Simulation summary

[rev-vdW-DF2//r²SCAN+rVV10] initially bare Si0.5Ge0.5(100)-p(2×2) with buckled dimers after adsorption of 9.8 Br per nm², removal of one surface atom as GeBr4(g), surface unit cell of 1.23 nm² (remark: not checked against measurements; a rebuilt layer, which a real surface needn't reach; an upper bound; one random arrangement of the alloy): removal energy (at the easiest site found, with any ligands taken from the surface) = 3.19 eV
[r²SCAN+rVV10] initially bare Nb(110), after adsorbing 1.1 Br per nm², removal of one surface atom as Nb(g), 0.92 nm² cell (remark: not checked against measurements; an upper bound): removal energy (at the easiest site found, with any ligands taken from the surface) = 8.01 eV
[rev-vdW-DF2//r²SCAN+rVV10] anatase TiO2(001) with 5.5 HBr per nm² adsorbed on the clean surface, removal of one surface atom as H2O(g), surface unit cell of 1.28 nm² (remark: not checked against measurements; a rebuilt layer, which a real surface needn't reach; an upper bound; the starting surface has a lower form): removal energy (at the easiest site found, with any ligands taken from the surface) = 0.87 eV
[RPBE//r²SCAN+rVV10] diamond(100)-(2×1), with one H on each dimer atom, after replacing 4.0 H per nm² by F, removal of one surface atom as CF2(g), surface unit cell of 1.01 nm² (remark: not checked against measurements; an upper bound): removal energy (at the easiest site found, with any ligands taken from the surface) = 7.63 eV
[rev-vdW-DF2//r²SCAN+rVV10] Ge(111), with one H on each top Ge atom, after adsorbing 1.6 HCl per nm², removal of one surface atom as GeCl2(g), 1.25 nm² cell (remark: not checked against measurements; a rebuilt layer, which a real surface needn't reach; an upper bound): removal energy (at the easiest site found, with any ligands taken from the surface) = 2.08 eV
[rev-vdW-DF2//r²SCAN+rVV10] initially bare NbN(100) after substitution of 5.2 N per nm², each by 3 F, removal of one surface atom as NbF5(g), surface unit cell of 0.78 nm² (remark: not checked against measurements; a rebuilt layer, which a real surface needn't reach; an upper bound; the slab may be too thin): removal energy (at the easiest site found, with any ligands taken from the surface) = 3.37 eV
[rev-vdW-DF2//r²SCAN+rVV10] originally adsorbate-free amorphous Al2O3 following an uptake of 7.2 HCl per nm², removal of one surface atom as AlCl3(g), surface unit cell of 1.11 nm² (remark: not checked against measurements; a rebuilt layer, which a real surface needn't reach; an upper bound; one patch of a glass that a learned potential made): removal energy (at the easiest site found, with any ligands taken from the surface) = 4.11 eV